Computed values

compound & space group & theory & computed band gap [eV] \\
\hline
monoclinic S1 Te5 Y6 & C2/m & HSE & 0.00 \\
tetragonal RaCuFeCmO$_5$ & P4mm & HSE & 2.23 \\
PbPtO2 & Imma, #74 & r²SCAN & 0.39 \\
Ni2MnSe3 & P21/m & HSE & 0.00 \\
orthorhombic intermetallic Sc$_2$Rh$_5$Ir & Pbam & HSE & 0.00 \\
triclinic Ca7 Mn7 O23 Sr1 Ti1 & P1 & HSE & 0.00 \\
tetragonal HfNi$_2$Si$_2$ (hafnium nickel silicide) & P4/nmm & r²SCAN & 0.00 \\
La2Co3RuGe4 & P-4m2 & r²SCAN & 0.00 \\